Calculated properties

r²SCAN+rVV10 gives the short-circuited Mo(110)/Pca2_1-HfO2(001)/Mo(110) heterostructure (8 cation planes thick, bcc Mo strained to fit the film, abrupt single-domain model, polarization counted from cubic fluorite, with 1/2 H added for each outermost cation at its top interface, polarized away from the top interface, at the interface that the polarization points toward) (remark: not checked against measurements) an areal density of contacts from the film's O to the electrode's Mo of 8.9 per nm², a shortest length of contacts from the film's O to the electrode's Mo of 2.06 Å, a mean length of contacts from the film's O to the electrode's Mo of 2.14 Å, an areal density of contacts from the film's Hf to the electrode's Mo of 28.0 per nm², a shortest length of contacts from the film's Hf to the electrode's Mo of 2.81 Å and a mean length of contacts from the film's Hf to the electrode's Mo of 3.22 Å.